DFT results

Formula & Symmetry & Case & Method & Remark & Result \\
\hline
zinc-blende GaAs & F-43m & F on As's site, net spin 0 μB at charge +2 and 1 μB at charge +1 & DD-r²SCAN & one charge is never the lowest (negative U); from an extrapolated curve; such barriers missed their lab check, and real ones can be far lower & classical barrier to hole trapping by the defect in charge state +1, from configuration-coordinate curves 0.02 eV \\
α-quartz SiO2 & P3221 & Hf on Si's site next to interstitial Na, net spin 1 μB at charge 0 and 0 μB at charge -1 & HISS & one charge is never the lowest (negative U); a lower electronic state was found; one vibration describes it poorly; such barriers missed their lab check, and real ones can be far lower & classical electron capture barrier at charge 0 from the configuration coordinate diagram 0.44 eV; Marcus barrier for electron capture in charge state 0 0.07 eV; nonradiative hole capture barrier in the Marcus approximation, charge state -1 before capture 1.02 eV \\
β-Ga2O3 & C2/m & N on O's site next to a vacancy of Ga, on the Ga site with 4 O neighbours at a mean 1.84 Å and the O site with 3 Ga neighbours at a mean 1.87 Å, net spin 1 μB at charge -1 and 0 μB at charge -2, in a metastable form at charge -1 & r²SCAN & one charge is never the lowest (negative U); such barriers missed their lab check, and real ones can be far lower & classical electron capture barrier at charge -1 from the configuration coordinate diagram 0.00 eV \\
β-silicon nitride & - & complex formed by H in an interstitial position and a Mg atom occupying a Si lattice site (H$_\text{i}$–Mg$_\text{Si}$), total magnetic moment 1 μB for q = 0 and 0 μB for q = -1, metastable configuration at q = -1 & HISS & from an extrapolated curve; such barriers missed their lab check, and real ones can be far lower & classical barrier to hole trapping by the defect in charge state -1, from configuration-coordinate curves 0.05 eV \\
4H-silicon carbide & - & complex formed by a Si vacancy and a B atom occupying a C lattice site (V$_\text{Si}$–B$_\text{C}$), hexagonal Si site plus cubic (k) C site, M(q = +3) = 0 μ_B, M(q = +2) = 1 μ_B & r²SCAN & it has rearranged away from the named sites; the spin is unsure; may be a broken-symmetry spin state; one charge is never the lowest (negative U); such barriers missed their lab check, and real ones can be far lower & classical barrier to hole trapping by the defect in charge state +2, from configuration-coordinate curves 0.00 eV; nonradiative hole capture barrier in the Marcus approximation, charge state +2 before capture 0.00 eV \\
silicon & - & complex formed by substitutional Te and substitutional Bi (Te$_\text{Si}$–Bi$_\text{Si}$), overall spin moment 0 μB when the defect charge is +3, 1 μB when it is +2 & HISS & one charge is never the lowest (negative U); the pair isn't bound at some charges; such barriers missed their lab check, and real ones can be far lower & classical barrier to hole trapping by the defect in charge state +2, from configuration-coordinate curves 0.00 eV; nonradiative hole capture barrier in the Marcus approximation, charge state +2 before capture 0.02 eV \\
ferroelectric orthorhombic hafnium oxide & - & N atom occupying an O lattice site (N$_\text{O}$), O site with 4 Hf ligands, mean bond length 2.18 Å, net spin moment 0 μB when the charge is +7 and 1 μB when it is +6 & r²SCAN & it has rearranged away from the named sites; one charge is never the lowest (negative U); an unsure charge correction; one vibration describes it poorly; a lower structure may be missing; from an extrapolated curve; such barriers missed their lab check, and real ones can be far lower & classical electron capture barrier at charge +7 from the configuration coordinate diagram 0.00 eV \\
alpha-alumina & - & C atom occupying an O lattice site (C$_\text{O}$), overall spin moment 1 μB when the defect charge is +3, 0 μB when it is +2 & DD-r²SCAN & it has rearranged away from the named sites; such barriers missed their lab check, and real ones can be far lower & classical barrier to hole trapping by the defect in charge state +2, from configuration-coordinate curves 0.39 eV; nonradiative hole capture barrier in the Marcus approximation, charge state +2 before capture 0.36 eV \\